Calculated properties

formula; space group; theory; interband contribution to ε2 at 0.5 eV; interband contribution to ε2 at 0.75 eV; interband contribution to ε2 at 1 eV; interband contribution to ε2 at 1.25 eV; interband contribution to ε2 at 1.5 eV; interband contribution to ε2 at 2 eV
Ge2 La2 Mg1; P4/mbm; r2SCAN meta-GGA; 11; 14; 13; 15; 16; 22